Simulation summary

crystal; case; functional; remark; vertical charge transition level (0 → +1, at the charge-0 geometry) above the valence band edge of monolayer WS2 [eV]; Franck-Condon relaxation energy in charge state +1 after the vertical transition from 0 [eV]; configuration coordinate displacement ΔQ for the +1/0 transition [amu^½ Å]
H at an interstitial site near the interface between the WS2 monolayer and its amorphous HfO2 overlayer; 6.0 Å deep in the amorphous HfO2 measured from interface #1, number of bonds: 1 to O for charge +1 e, 2 to Hf for charge -1 e; HSE06+D3(BJ); "one site in one model; one charge is only metastable; not converged with the cell's size; its depth differs with its charge; this method missed its lab check; includes rebonding"; -0.23; 4.93; 9.9